Calculated properties

When RbAs (P212121) is calculated with r2SCAN and r2SCAN+rVV10, the largest linear electro-optic coefficient is 1.16 pm/V, the max. electro-optic FOM (n³r) is 18.9 pm/V and the largest electro-optic n³r normalised to the permittivity along the field is 2.11 pm/V.
When Au3NbTe4 (P-43m, cubic) is calculated with r2SCAN and r2SCAN+rVV10, the largest linear electro-optic coefficient is 1.46 pm/V, the max. electro-optic FOM (n³r) is 47.5 pm/V, the largest electro-optic n³r normalised to the permittivity along the field is 4.27 pm/V and the RI is 3.193.
When Hf2(PO4)2(SO4) (Cc, monoclinic) is calculated with r2SCAN, the largest linear electro-optic coefficient is 1.06 pm/V, the max. electro-optic FOM (n³r) is 4.69 pm/V and the largest electro-optic n³r normalised to the permittivity along the field is 0.62 pm/V.
We ran r2SCAN on Dy3GaO6 (Cmc2_1, orthorhombic) and found that its largest linear electro-optic coefficient is 1.92 pm/V, its max. electro-optic FOM (n³r) is 15.2 pm/V and its largest electro-optic n³r normalised to the permittivity along the field is 1.15 pm/V.
We ran r2SCAN and r2SCAN+rVV10 on Cd2ZnSe2S (Cmc2_1, orthorhombic) and found that its largest linear electro-optic coefficient is 2.83 pm/V, its max. electro-optic FOM (n³r) is 42.3 pm/V and its largest electro-optic n³r normalised to the permittivity along the field is 4.34 pm/V.
We ran r2SCAN on AgBiCr4O14 (I4, tetragonal) and found that its largest linear electro-optic coefficient is 3.85 pm/V, its max. electro-optic FOM (n³r) is 39.1 pm/V and its largest electro-optic n³r normalised to the permittivity along the field is 1.61 pm/V.
We ran r2SCAN on BiScS3 (R3c, rhombohedral) and found that its largest linear electro-optic coefficient is 7.93 pm/V, its max. electro-optic FOM (n³r) is 226 pm/V and its largest electro-optic n³r normalised to the permittivity along the field is 6.01 pm/V.
When CuMg2InS4 (I-42m) is calculated with r2SCAN, the largest linear electro-optic coefficient is 1.36 pm/V, the max. electro-optic FOM (n³r) is 18.0 pm/V and the largest electro-optic n³r normalised to the permittivity along the field is 2.25 pm/V.
When 27H-SiC (P3m1) is calculated with r2SCAN, the largest linear electro-optic coefficient is 0.31 pm/V, the max. electro-optic FOM (n³r) is 5.32 pm/V and the largest electro-optic n³r normalised to the permittivity along the field is 0.54 pm/V.
We ran r2SCAN on calcium zirconium oxide (CaZrO3) (R3c, rhombohedral) and found that its largest linear electro-optic coefficient is 9.58 pm/V, its max. electro-optic FOM (n³r) is 77.5 pm/V and its largest electro-optic n³r normalised to the permittivity along the field is 3.44 pm/V.
When calcium zinc oxysulfide (CaZnOS) (P6_3mc, hexagonal) is calculated with r2SCAN, the largest linear electro-optic coefficient is 3.12 pm/V, the max. electro-optic FOM (n³r) is 25.3 pm/V and the largest electro-optic n³r normalised to the permittivity along the field is 2.45 pm/V.